According to EAM (force field), W5Ta4 in C2/m has a bulk modulus of 247 GPa.
At the PET-OMAD-S (machine-learned potential) level, monoclinic Cd6S4TeSe in Cm, No. 8 shows a bulk modulus of 54 GPa.
According to DFT (PBEsol), rhombohedral NaRhTe2 in R-3m, No. 166 has a bulk modulus of 45 GPa.
At the EAM (force field) level, Ta3Mo5 in P4mm shows a bulk modulus of 230 GPa.
According to DFT (PBEsol), rhombohedral ordered CSi1.5Ge2.5 in R3m, No. 160 has a bulk modulus of 95 GPa.
At the SevenNet-0 (machine-learned potential) level, monoclinic ZrTiV4Mo6 in C2/m, No. 12 shows a bulk modulus of 204 GPa.
According to DFT (PBEsol), tetragonal Ag2CdPbTe4 in I-42m, No. 121 has a bulk modulus of 43 GPa.
At the DFT (PBEsol) level, hexagonal LaSH in P6_3/mmc, No. 194 shows a bulk modulus of 87 GPa.
According to DFT (PBEsol), tetragonal PdAuAgIn in P4_2/mmc, No. 131 has a bulk modulus of 142 GPa.
According to PET-MAD-S 1.6 (machine-learned potential), tetragonal MgAgAs in P4/nmm, No. 129 has a bulk modulus of 71 GPa.
According to rev-vdW-DF2, trigonal HfSnS2Se2 in P-3m1, No. 164 has a bulk modulus of 35 GPa.
According to CHGNet 0.3.0 (machine-learned potential), cubic CrSnO4 in P2_13, No. 198 has a bulk modulus of 27 GPa.
According to PET-MAD-S 1.6 (machine-learned potential), BaSr3SSe3 in Pmmm has a bulk modulus of 45 GPa.
According to MACE-MPA-0 (machine-learned potential), SrCdCu4O6 in Pmm2 has a bulk modulus of 72 GPa.
At the hybrid DFT (HSE06) level, RhCuAl2 in P4/mmm shows a bulk modulus of 168 GPa.
At the DFT (PBEsol) level, AuPd2In in I4/mmm shows a bulk modulus of 167 GPa.